{"compound": "clean Cu(111) surface versus an a-HfO2 surface with 6.7 OH groups per nm²", "system": "initial uptake of methoxo(methyl)bis(methylcyclopentadienyl)hafnium after the inhibitor butanethiol (100 Pa; a full layer wherever it stays), partial pressure of the precursor: 10 Pa", "method": "transition-state theory on optB88-vdW//r²SCAN+rVV10 (no better than guessing on published processes)", "remark": "r2SCAN+rVV10 missed its lab check on sticking probabilities; first steps on ideal surfaces, not a film's selectivity; one patch of a glass that a learned potential made; the limits are for a further step that takes 1 s or no time; this approach missed its lab check on selectivity; uptake on Cu(111) is rough; uptake on HfO2 is rough", "lower limit of log10 of the uptake rate on Cu(111) over that on HfO2 (150 °C)": -24.0, "lower limit of log10 of the uptake rate on Cu(111) over that on HfO2 (250 °C)": -21.4, "upper limit of log10 of the uptake rate on Cu(111) over that on HfO2 (150 °C)": -8.2, "upper limit of log10 of the uptake rate on Cu(111) over that on HfO2 (250 °C)": -6.4}